First-principles data

DFT-r2SCAN run on PrHoAl₄ [P6/mmm] finished: volume = 22 Å3/atom